r²SCAN run on low-density non-crystalline InGaZnO4 (mass density 5.24 g/cm³), In atom (bonded to 4 O; to 5 O without the defect; 3.76 Å from the defect) at an O vacancy (charge +2; the missing O was bonded to 1 In, 1 Ga and 1 Zn; nearest metals In at 2.2 Å, Zn at 2.2 Å, Ga at 2.8 Å, Zn at 3.1 Å and In at 3.5 Å) (remark: not checked against measurements; a learned potential made the glass; includes a lasting rearrangement of the glass; without the cell's charged background, about 0.2 eV higher per unit of positive charge; with the core hole its sign may differ) finished: In 1s binding energy shift without final-state effects, relative to the In average in the defect-free film = 0.19 eV, defect-induced initial-state shift in the In 1s binding energy of the same atom = 0.16 eV